Task: estimate the r2SCAN result for V3MnGa [C2/m].
Answer: maximum ρλ over the transport axes 113 ×10⁻¹⁶ Ω m²

Q: What does r2SCAN give for NbCoZn [P6̄2m]?
A: The volume is 13.9 A^3/atom.

Q: What does HSE06 give for FeAm2SbO7 [Imma]?
A: The calculated electronic band gap is 2.20 eV.

Task: estimate the r2SCAN result for SrAu₂Si₂ [I4/mmm].
Answer: ⟨q_Bader⟩(Sr) 1.44 e, ⟨q_Bader⟩(Au) -1.23 e and ⟨q_Bader⟩(Si) 0.51 e

Q: What does r2SCAN+rVV10 give for LiC₁₂ [P6/mmm]?
A: The electric field gradient V_zz at Li is 0.09 ×10²¹ V/m², the η_Q(Li) is 0.00, the absolute value of the nuclear quadrupole coupling constant of lithium is 0.085 MHz, the highest Li NQR frequency is 0.043 MHz, the electric field gradient V_zz at C is 1.75 ×10²¹ V/m² and the η_Q(C) is 0.00.

Q: What does r2SCAN give for Sc₂GaP [Cmcm]?
A: The volume is 19.5 A^3/atom.

Task: estimate the r2SCAN result for YbPdIn [P6̄2m].
Answer: C11 115 GPa, C12 64.8 GPa, C13 68.0 GPa, C33 88.3 GPa and C44 39.7 GPa

Task: estimate the r2SCAN result for Y₂Ta₄Zn₃C₃ [C2/c].
Answer: maximum ρλ over the transport axes 35.9 ×10⁻¹⁶ Ω m²

Q: What does r2SCAN give for MgTaF₆ [P1̄]?
A: The Ta spin moment magnitude (with SOC) is 0.39 μ_B and the total spin moment (SOC included) is 0.97 μB per formula unit.

Q: What does r2SCAN + SOC give for Rb6Au2H3Br [C2/m]?
A: The spin splitting of the valence band is 0.00 meV, the spin-splitting coefficient α_VB is 0.00 eV Å, the CB spin splitting is 0.00 meV and the linear spin-splitting coefficient of the conduction band is 0.00 eV Å.

Task: estimate the r2SCAN result for Sc6IrAl3 [P21/m].
Answer: bulk elastic modulus 83 GPa

Q: What does r2SCAN give for Fe4CoAl [P4/mmm]?
A: The Fe 3d PDOS per atom integrated over occupied states is 6.8, the mean energy of the filled iron 3d states measured from the Fermi level is -2.73 eV, the Co 3d PDOS per atom integrated over occupied states is 7.7, the mean energy of the filled cobalt 3d states measured from the Fermi level is -2.73 eV, the Al 3p PDOS per atom integrated over occupied states is 2.6 and the mean energy of the filled aluminum 3p states measured from the Fermi level is -4.05 eV.

Task: estimate the r2SCAN result for Y₅AuGa₂ [I4/mcm].
Answer: unscreened intraband plasma energy 1.80 eV, smallest principal value of unscreened ħω_p 1.50 eV, lowest plasmon energy 13.19 eV, −Re(ε)/Im(ε) at a wavelength of 633 nm 0.58, solar absorptance of an opaque sample 43 % and visible light transmission (VLT) through a 10 nm film 43 %

Task: estimate the r2SCAN result for Co₂Pd [Fd3̄m].
Answer: C_abs/V of a small sphere in water (400–700 nm) 12 μm²/μm³ and C_abs/V of a small sphere in water (700–1350 nm) 5.9 μm²/μm³

Q: What does r2SCAN+rVV10 shifted to the HSE06 gap give for CsAlS₃ [Cc]?
A: The refractive index at 589 nm for light polarized at 6° to a is 1.92, the index of refraction along b at a wavelength of 589 nm is 1.97 and the refractive index (589 nm, nearly ⊥ ab plane) is 2.12.

Task: estimate the r2SCAN result for TaNi5Zn4 [P4/mmm].
Answer: volume 12.1 A^3/atom